Formula & Symmetry & Theory & Elastic constant C44 [GPa] & Poisson's ratio (Hill average) & Longitudinal speed of sound in a polycrystal [km/s] & Transverse speed of sound in a polycrystal [km/s] & Elastic Debye temperature [K] \\
\hline
ScYAlN$_3$ & #164 & PET-OMAD-S (machine-learned potential) & 113.2 & 0.235 & 8.486 & 4.994 & 736.2 \\